Computed values

* a-SiO₂ slab with 4.1 surface OH per nm², reaction Mo(C6H6)2 → Mo(C6H6)* + C6H6, 1.45 nm² periodic slab, gas held at 10 Pa: transition-state theory on rev-vdW-DF2//r2SCAN+rVV10 (remark: this method missed its lab check on sticking probabilities; a lower path may exist; one patch of a glass that a learned potential made; the products lie above the transition state; the slab has a lower form; with estimated vibrations) log k (base 10, k in s⁻¹) for the surface reaction from the adsorbed state at 250 °C -2.8
* amorphous InGaZnO4 (cooled at 3 K/ps), O atom (bonded to 1 In, 1 Ga and 2 Zn; 2.25 Å from the defect) at interstitial H (charge -1; as H on metal; nearest metals Zn at 1.6 Å, Ga at 2.0 Å, Zn at 2.2 Å, Zn at 2.8 Å and Ga at 2.9 Å): LAK on r2SCAN geometries (remark: such values missed their lab check; a learned potential made the glass; usually not the lowest form at this charge; the sign means little, as η is near 1) nuclear quadrupole coupling constant C_Q of ¹⁷O -1.46 MHz